DFT results

- CuGeON (space group Pmc21, #26): r2SCAN specific heat at constant volume at 298 K 0.437 J g⁻¹ K⁻¹
- chalcopyrite cadmium tin phosphide (space group I-42d, #122): r²SCAN+rVV10 specific heat at constant volume at 298 K 0.308 J g⁻¹ K⁻¹
- BaAu2(SO4)4 (space group C2/m, #12): r2SCAN specific heat at constant volume at 298 K 0.406 J g⁻¹ K⁻¹
- K4Ru2OCl10 (potassium μ-oxo-bis(pentachlororuthenate(IV))) (space group I4/mmm, #139): r²SCAN+rVV10 specific heat at constant volume at 298 K 0.530 J g⁻¹ K⁻¹
- Ni2CoTeO6 (space group R3, #146): r²SCAN+U specific heat at constant volume at 298 K 0.471 J g⁻¹ K⁻¹
- CaSc2Te4 (space group P2/m, #10): r²SCAN+rVV10 specific heat at constant volume at 298 K 0.262 J g⁻¹ K⁻¹
- HfO2 (hafnium oxide) (space group Pmn21, #31): r2SCAN specific heat at constant volume at 298 K 0.268 J g⁻¹ K⁻¹
- Mn2Fe(PO4)3 (space group C2/c, #15): r²SCAN+U specific heat at constant volume at 298 K 0.657 J g⁻¹ K⁻¹
- La2GeS5 (space group P21/c, #14): r2SCAN specific heat at constant volume at 298 K 0.357 J g⁻¹ K⁻¹
- Na3Gd(CO3)3 (space group Ama2, #40): r2SCAN specific heat at constant volume at 298 K 0.650 J g⁻¹ K⁻¹
- Sr2In2O5 (space group C2/m): r2SCAN specific heat at constant volume at 298 K 0.391 J g⁻¹ K⁻¹
- BaLaCrO4 (space group I4mm): r²SCAN+U specific heat at constant volume at 298 K 0.368 J g⁻¹ K⁻¹